The (100) facet of cubic Sc₃BiO [#221] was studied in r2SCAN+rVV10, where its surface energy γ equals 0.87 J m-2. rhombohedral Cu₅Ge [#155] was studied in r2SCAN, where its V/N equals 12.0 Å3/atom. rhombohedral Ni₃Pd₄ [#166] was studied in r2SCAN, where its shear modulus equals 76 GPa and its Young's modulus (Y) equals 200 GPa. melilite-type Y₂Be₂SiO₇ was studied in r2SCAN, where its net magnetic moment μ equals 0.00 μ_B/atom.